Calculated properties

Q: What does r2SCAN meta-GGA give for Ca$_6$Cu$_2$Au (space group #71)?
A: The states at the Fermi level is 0.80 per eV per atom.

Q: What does r2SCAN meta-GGA give for Ti$_3$TaRh$_2$ (space group #123)?
A: The states at the Fermi level per eV per atom of its element (Ti 3d) is 0.67, the states at the Fermi level per eV per atom of its element (Ta 5d) is 0.70 and the states at the Fermi level per eV per atom of its element (Rh 4d) is 0.41.

Q: What does r2SCAN+rVV10 give for GaZr4S8 (space group R-3m)?
A: The interband ε2 (3 eV) is 9.0 and the interband ε2 (5 eV) is 5.6.

Q: What does r2SCAN meta-GGA give for CaInGaO4 (space group Cmcm)?
A: The volume is 13.8 Å³/atom.

Task: estimate the r2SCAN+U shifted to the HSE06 gap result for Ce$_2$TeF$_4$ (space group #166).
Answer: refractive index at 589 nm (across c) 2.19 and refractive index at 589 nm (along c) 2.24

Task: estimate the r2SCAN+U+rVV10 result for KMoH2Br8 (space group P-1).
Answer: net moment 0.08 μB/atom

Q: What does r2SCAN meta-GGA give for MgZr$_2$TiC (space group #123)?
A: The mean Bader charge (Mg) is 1.39 e, the mean Bader charge (Zr) is 0.42 e, the mean Bader charge (Ti) is 0.59 e and the mean Bader charge (C) is -2.80 e.

Task: estimate the r2SCAN shifted to the HSE06 gap result for Ca$_2$PaN$_3$ (space group #71).
Answer: refractive index at long wavelengths 2.52, electronic permittivity 6.36, refractive index at 589 nm 2.70, birefringence at long wavelengths 0.207, birefringence at 589 nm 0.271 and onset of direct absorption at 1 per μm 2.78 eV

Task: estimate the HSE06 hybrid DFT result for ordered Sr$_{0.5}$Ca$_{0.5}$ZnF$_4$ (space group #82).
Answer: theoretical least direct gap 7.59 eV and theoretical band gap with spin-orbit coupling 7.59 eV

Task: estimate the r2SCAN meta-GGA result for Sc$_4$Ru$_2$PdIn (space group #166).
Answer: elastic constant (C11) 182 GPa, elastic constant (C12) 102 GPa, elastic constant (C13) 91.8 GPa, elastic constant (C33) 190 GPa, elastic constant (C44) 44.2 GPa and elastic constant (C14) -7.0 GPa

Task: estimate the r2SCAN+rVV10 result for Sr2GaSnSe5 (space group Cmc21).
Answer: volume 26.5 Å³/atom

Q: What does r2SCAN meta-GGA give for Mg8Pd2In3 (space group Cmmm)?
A: The mean Bader charge (Mg) is 1.43 e, the mean Bader charge (Pd) is -3.30 e and the mean Bader charge (In) is -1.62 e.

Q: What does r2SCAN meta-GGA give for La$_3$ScP$_5$ (space group #193)?
A: The interband ε2 (0.5 eV) is 30, the interband ε2 (0.75 eV) is 11, the interband ε2 (1 eV) is 5.6, the interband ε2 (1.25 eV) is 6.0, the interband ε2 (1.5 eV) is 5.8 and the interband ε2 (2 eV) is 9.4.

Q: What does r2SCAN meta-GGA give for Ba$_2$AgZn$_2$Al (space group #72)?
A: The quadrupole coupling size (Al) is 8.37 MHz and the highest NQR line (Al) is 2.44 MHz.

Q: What does r2SCAN meta-GGA give for Ti$_2$MoNi (space group #123)?
A: The elastic constant (C11) is 249 GPa, the elastic constant (C12) is 165 GPa, the elastic constant (C13) is 106 GPa, the elastic constant (C33) is 287 GPa, the elastic constant (C44) is 33.3 GPa and the elastic constant (C66) is 43.3 GPa.

Q: What does r2SCAN meta-GGA give for BaCo$_6$As$_4$ (space group #139)?
A: The electrons per atom (filled shells, Ba 5p) is 6.0, the band centre from the Fermi level (filled shells, Ba 5p) is -14.01 eV, the electrons per atom (filled shells, Co 3d) is 8.0, the band centre from the Fermi level (filled shells, Co 3d) is -1.69 eV, the electrons per atom (filled shells, As 4s) is 1.6 and the band centre from the Fermi level (filled shells, As 4s) is -12.14 eV.

Task: estimate the r2SCAN+rVV10 result for Tl$_2$NpCl$_6$ (space group #14).
Answer: hole mass (at 2° from a) 12 m_e, hole mass (along b) 21 m_e and hole mass (at 2° from the normal to the ab plane) 43 m_e

Task: estimate the r2SCAN shifted to the HSE06 gap result for CaRhRuO$_6$ (space group #163).
Answer: refractive index at long wavelengths 3.31, electronic permittivity 10.9, refractive index at 589 nm 2.36, birefringence at long wavelengths 1.046, birefringence at 589 nm 1.902 and onset of direct absorption at 1 per μm 1.28 eV

Task: estimate the r2SCAN+rVV10 result for C$_{13}$H$_9$F$_4$I$_2$NOS (space group #4).
Answer: quadrupole coupling size (N) 4.29 MHz, highest NQR line (N) 3.69 MHz, field gradient Vzz (S) -21.6 ×10²¹ V/m², field gradient's asymmetry (S) 0.29, quadrupole coupling size (S) 36.2 MHz and highest NQR line (S) 18.4 MHz

Q: What does r2SCAN+rVV10 give for RbAcSnSe$_3$ (space group #11)?
A: The theoretical least direct gap with spin-orbit coupling is 1.23 eV.

Q: What does r2SCAN+U give for Rb$_5$Ce$_2$Br$_{12}$ (space group #12)?
A: The mean Bader charge (Rb) is 0.87 e, the mean Bader charge (Ce) is 2.09 e and the mean Bader charge (Br) is -0.71 e.

Task: estimate the r2SCAN shifted to the HSE06 gap result for KBr$_2$F$_{11}$ (space group #140).
Answer: refractive index at 589 nm (across c) 1.70 and refractive index at 589 nm (along c) 1.65

Q: What does r2SCAN meta-GGA give for Pd$_8$Cu$_2$Sb (space group #12)?
A: The volume is 14.8 Å³/atom.

Q: What does r2SCAN+U give for Na$_2$MoReO$_6$ (space group #14)?
A: The largest spin moment within a sphere is 1.28 μB.

Q: What does r2SCAN meta-GGA give for VPd$_9$In$_2$ (space group #123)?
A: The log moment slope with log volume is 4.82 and the hydrostatic bulk modulus is 163 GPa.

Q: What does r2SCAN+U give for CoNb$_2$O$_6$ (space group #60)?
A: The site moments (Co) is 2.61 μB.

Task: estimate the r2SCAN meta-GGA result for EuFeOSe (space group #36).
Answer: mean electron mass 1.50 m_e

Q: What does r2SCAN meta-GGA give for NaAm3TaO6 (space group R-3c)?
A: The volume is 14.1 Å³/atom.

Q: What does r2SCAN meta-GGA give for Cr$_2$Co$_3$Ir$_3$ (space group #187)?
A: The plasma frequency is 3.97 eV, the rms Fermi velocity is 3.33 ×10⁵ m/s, the resistivity times mean free path is 11.7 ×10⁻¹⁶ Ω m², the lowest plasma frequency is 3.96 eV, the highest plasma frequency is 3.99 eV and the resistivity times mean free path along best axis is 10.6 ×10⁻¹⁶ Ω m².

Task: estimate the HSE06 hybrid DFT result for CaInAlF6 (space group P312).
Answer: theoretical least direct gap 5.26 eV and theoretical band gap with spin-orbit coupling 5.08 eV

Task: estimate the r2SCAN+U result for K$_2$Mn$_2$(P$_2$O$_7$)F$_2$ (space group #60).
Answer: Neel temperature 4.6 K, mean field temperature 7.9 K, Curie Weiss temperature 0.17 K, magnon bandwidth 1.2 meV, fastest magnon speed 0.17 km/s and slowest magnon speed 0.05 km/s

Q: What does r2SCAN+U give for orthorhombic Y₂CrRuO₇ (space group Imma)?
A: The resistivity times mean free path along worst axis is 93.2 ×10⁻¹⁶ Ω m² and the spin polarisation of current is 100 %.